Computed values

crystal  space group  functional  result
NbMnAl2  P4/mmm, #123  r²SCAN  states at the Fermi level per eV per atom of its element (Nb 4d) 0.73; states at the Fermi level per eV per atom of its element (Mn 3d) 0.57; states at the Fermi level per eV per atom of its element (Al 3p) 0.14
SrIr4In8  I4/mmm  r²SCAN  states at the Fermi level per eV per atom of its element (Sr 4d) 0.42; states at the Fermi level per eV per atom of its element (Ir 5d) 0.69; states at the Fermi level per eV per atom of its element (In 5s) 0.058; states at the Fermi level per eV per atom of its element (In 5p) 0.34